DFT (r2SCAN) predicts that FeCo5Ga2 [I4/mmm] has a magnetization of 1.37 T and a spin polarisation at the Fermi level of -17 %.
DFT (r2SCAN) predicts that Ba2CuF7 [C2/c] has an EFG tensor eigenvalue Vzz for Ba of -11.2 ×10²¹ V/m², a quadrupole asymmetry parameter for barium of 0.92, a size of the Ba NMR quadrupolar coupling CQ of 64.2 MHz, a position of the highest-frequency peak in the barium NQR spectrum of 36.4 MHz, an EFG tensor eigenvalue Vzz for Cu of -29.3 ×10²¹ V/m² and a quadrupole asymmetry parameter for copper of 0.17.
r2SCAN+rVV10 predicts that Ag2HgSiTe2Se2 [C2] has a DOS effective mass md* of the conduction band of 0.14 m₀, a conduction band effective density of states Nc at 300 K of 1.3e+18 cm^-3, a gap to the next-higher conduction band of 1.35 eV, an effective mass of holes of 0.77 m₀, a hole DOS effective mass of 1.7 m₀ and an effective density of states in the valence band at 300 K of 5.5e+19 cm^-3.
hybrid DFT (HSE06) predicts that Ba3Y2WO9 [P-3m1] has a computed Eg of 3.88 eV.